Crystal; System; Theory; Remark; Result
amorphous gallium-zinc oxide (2:1 Ga:Zn); "Ga atom (bonded to 4 O; 3.99 Å from the defect) at interstitial H (charge -1; as a hydroxyl; nearest metals Ga at 2.4 Å, Zn at 2.4 Å, Zn at 2.5 Å, Ga at 3.0 Å and Ga at 3.4 Å)"; DFT-r2SCAN; "such values missed their lab check; a learned potential made the glass; metals trap two of the electrons; includes a lasting rearrangement of the glass; the sign means little, as η is near 1"; "quadrupole coupling C_Q of ⁷¹Ga -8.4 MHz; field-gradient asymmetry η 0.92"
a-In–Ga–Zn–O with cation ratio In:Ga:Zn = 2:1:3; "Ga atom (neighbours O at 1.85, 1.93, 1.94 and 2.05 Å; H at 1.65 Å; nearest metal Zn at 2.70 Å; 1.65 Å from the defect) at interstitial H (charge -1; as H on metal; nearest metals Ga at 1.6 Å, In at 1.9 Å, Zn at 2.7 Å, Zn at 3.0 Å and Ga at 3.2 Å)"; LAK on r2SCAN geometries; "such values missed their lab check; a learned potential made the glass; usually not the lowest form at this charge; the sign means little, as η is near 1"; "quadrupole coupling C_Q of ⁷¹Ga -12.8 MHz; field-gradient asymmetry η 0.95"
a-In–Ga–Zn–O with cation ratio In:Ga:Zn = 2:3:1; Ga atom (bonded to 5 O at 1.85 to 1.99 Å), defect-free, quenched sample 4; HSE06 on r2SCAN geometries; "such values missed their lab check; a learned potential made the glass; the sign means little, as η is near 1"; quadrupole coupling C_Q of ⁷¹Ga -7.2 MHz
amorphous indium-gallium oxide (1:2 In:Ga); "Ga atom (bonded to 5 O; to 4 O without the defect; 3.21 Å from the defect) at an O vacancy (charge 0; the missing O was bonded to 3 Ga; nearest metals Ga at 1.5 Å, Ga at 1.5 Å, Ga at 2.4 Å, Ga at 3.0 Å and Ga at 3.0 Å)"; HSE06 on r2SCAN geometries; "such values missed their lab check; a learned potential made the glass"; quadrupole coupling C_Q of ⁷¹Ga -20.8 MHz
amorphous Ga2O3; "Ga atom (neighbours O at 1.85, 1.87, 2.00 and 2.30 Å; H at 1.58 Å; nearest metal Ga at 3.00 Å; 1.58 Å from the defect) at an O vacancy holding two H (charge 0; as two H on metals; the missing O was bonded to 3 Ga; nearest metals Ga at 1.8 Å, Ga at 1.9 Å, Ga at 2.0 Å, Ga at 2.8 Å and Ga at 3.2 Å)"; HSE06 on r2SCAN geometries; "such values missed their lab check; a learned potential made the glass"; "quadrupole coupling C_Q of ⁷¹Ga 39.4 MHz; field-gradient asymmetry η 0.49"
amorphous Ga-Zn oxide (Ga:Zn = 5:1); Ga atom (bonded to 4 O at 1.81 to 1.87 Å) (the highest in coupling of 3 such), defect-free, quenched sample 5; HSE06 on r2SCAN geometries; "such values missed their lab check; a learned potential made the glass"; quadrupole coupling C_Q of ⁷¹Ga 12.9 MHz
amorphous indium-gallium oxide (1:5 In:Ga); "Ga atom (bonded to 4 O; 3.23 Å from the defect) at interstitial H (charge -1; as a hydroxyl; nearest metals Ga at 2.3 Å, Ga at 2.7 Å, Ga at 2.7 Å, Ga at 2.7 Å and In at 2.8 Å)"; HSE06 on r2SCAN geometries; "such values missed their lab check; a learned potential made the glass; metals trap two of the electrons, and in HSE06 such forms are almost never as stable as charge +1; includes a lasting rearrangement of the glass"; quadrupole coupling C_Q of ⁷¹Ga 14.6 MHz
a-In–Ga–Zn–O with cation ratio In:Ga:Zn = 1:2:1; "Ga atom (bonded to 5 O; to 4 O without the defect; 3.07 Å from the defect) at an O vacancy holding one H (charge +1; as H on metal; the missing O was bonded to 1 In and 2 Ga; nearest metals Ga at 1.8 Å, In at 2.3 Å, Zn at 2.8 Å, Zn at 2.8 Å and Zn at 3.1 Å)"; HSE06 on r2SCAN geometries; "such values missed their lab check; a learned potential made the glass"; quadrupole coupling C_Q of ⁷¹Ga 19.2 MHz
amorphous In-Ga-Zn oxide (In:Ga:Zn = 3:2:1); Ga atom (bonded to 4 O at 1.81 to 1.91 Å), defect-free, quenched sample 3; HSE06 on r2SCAN geometries; "such values missed their lab check; a learned potential made the glass"; quadrupole coupling C_Q of ⁷¹Ga 22.6 MHz
a-InGaZnO4 (cooling rate 3 K/ps); "Ga atom (bonded to 6 O; 3.79 Å from the defect) at interstitial H (charge +1; as a hydroxyl; nearest metals In at 2.6 Å, In at 2.6 Å, In at 2.6 Å, Zn at 2.7 Å and Zn at 3.0 Å)"; HSE06 on r2SCAN geometries; "such values missed their lab check; a learned potential made the glass"; quadrupole coupling C_Q of ⁷¹Ga 15.6 MHz
a-In–Ga–Zn–O with cation ratio In:Ga:Zn = 2:1:1; "Ga atom (neighbours O at 1.82, 1.83 and 1.93 Å; H at 1.57 Å; nearest metal In at 3.13 Å; 1.57 Å from the defect) at an O vacancy holding one H (charge -1; as H on metal; the missing O was bonded to 1 In and 2 Ga; nearest metals Ga at 1.9 Å, Ga at 2.0 Å, In at 2.3 Å, In at 3.0 Å and Zn at 3.5 Å)"; HSE06 on r2SCAN geometries; "such values missed their lab check; a learned potential made the glass; it may ionize in a larger cell; metals trap two of the electrons, and in HSE06 such forms are almost never as stable as charge +1"; "quadrupole coupling C_Q of ⁷¹Ga 22.0 MHz; field-gradient asymmetry η 0.26"
amorphous In-Ga-Zn oxide (In:Ga:Zn = 1:4:1); "Ga atom (bonded to 5 O; 3.21 Å from the defect) at an O vacancy (charge +2; the missing O was bonded to 3 In and 1 Ga; nearest metals In at 2.4 Å, In at 2.5 Å, In at 2.5 Å, Ga at 2.5 Å and Ga at 3.2 Å)"; DFT-r2SCAN; "such values missed their lab check; a learned potential made the glass; includes a lasting rearrangement of the glass"; "quadrupole coupling C_Q of ⁷¹Ga -30.4 MHz; field-gradient asymmetry η 0.54"
a-In–Ga–Zn–O with cation ratio In:Ga:Zn = 2:1:2; "Ga atom (bonded to 5 O; to 4 O without the defect; 2.69 Å from the defect) at an O vacancy (charge 0; the missing O was bonded to 2 Ga and 1 Zn; nearest metals Ga at 1.3 Å, Zn at 1.9 Å, Ga at 2.7 Å, Zn at 2.8 Å and In at 3.4 Å)"; LAK on r2SCAN geometries; "such values missed their lab check; a learned potential made the glass; includes a lasting rearrangement of the glass"; quadrupole coupling C_Q of ⁷¹Ga -24.5 MHz
amorphous gallium-zinc oxide (1:1 Ga:Zn); "Ga atom (bonded to 4 O; 3.80 Å from the defect) at an O vacancy holding one H (charge +1; as H on metal; the missing O was bonded to 1 Ga and 2 Zn; nearest metals Zn at 1.6 Å, Zn at 1.9 Å, Ga at 2.8 Å, Ga at 3.2 Å and Ga at 3.4 Å)"; LAK on r2SCAN geometries; "such values missed their lab check; a learned potential made the glass; includes a lasting rearrangement of the glass"; quadrupole coupling C_Q of ⁷¹Ga -17.1 MHz
amorphous indium-gallium oxide (2:1 In:Ga); "Ga atom (bonded to 5 O; 3.62 Å from the defect) at interstitial H (charge -1; as H on metal; nearest metals Ga at 1.6 Å, In at 2.5 Å, In at 2.8 Å, In at 3.0 Å and Ga at 3.2 Å)"; HSE06 on r2SCAN geometries; "such values missed their lab check; a learned potential made the glass; usually not the lowest form at this charge; the sign means little, as η is near 1"; quadrupole coupling C_Q of ⁷¹Ga -15.1 MHz
amorphous gallium-zinc oxide (1:5 Ga:Zn); "Ga atom (bonded to 4 O; 3.21 Å from the defect) at an O vacancy holding one H (charge -1; as H on metal; the missing O was bonded to 4 Zn; nearest metals Zn at 1.6 Å, Zn at 1.8 Å, Zn at 2.1 Å, Zn at 2.3 Å and Zn at 3.1 Å)"; LAK on r2SCAN geometries; "such values missed their lab check; a learned potential made the glass; it may ionize in a larger cell; metals trap two of the electrons, and in HSE06 such forms are almost never as stable as charge +1; the sign means little, as η is near 1"; quadrupole coupling C_Q of ⁷¹Ga 11.0 MHz